Q: What does r²SCAN+U give for Sr2FeTaO6 (strontium iron tantalum oxide) (space group No. 14) (T = 600 K)?
A: The lattice thermal conductivity is 2.0 W/(m K), the isotopically pure lattice thermal conductivity is 2.0 W/(m K), the lattice thermal conductivity in 100 nm grains is 2.0 W/(m K), the lattice thermal diffusivity is 0.66 mm²/s, the isochoric heat capacity is 3.11 MJ/(m³ K) and the heat capacity weighted anharmonic linewidth percent of frequency is 7.5.

Q: What does hybrid DFT (HSE06) give for Ca2TiTaO6 (calcium titanium tantalum oxide) (space group No. 12)?
A: The electronic permittivity is 4.53, the refractive index is 2.13, the birefringence is 0.085, the reflectance below the gap is 0.130 and the electronic polarisability is 15.5 Å³ per formula unit.

Q: What does DFT (r2SCAN) give for intermetallic BaZnSn (space group No. 194) (remark: without LO-TO splitting)?
A: The top optical phonon is 171 cm⁻¹.

Q: What does HSE06 + SOC give for negative charge carriers (e⁻) in α-quartz GeO2?
A: The Seebeck coefficient at 900 K (doping 1e+18 per cm³) is -524 μV/K, the Seebeck coefficient at 900 K (doping 1e+19 per cm³) is -328 μV/K and the Seebeck coefficient at 900 K (doping 1e+20 per cm³) is -148 μV/K.